Calculated properties

Q: What does r2SCAN meta-GGA give for the (112) surface of NbV2Ga (P42/mmc)?
A: The surface energy σ is 2.07 J m-2.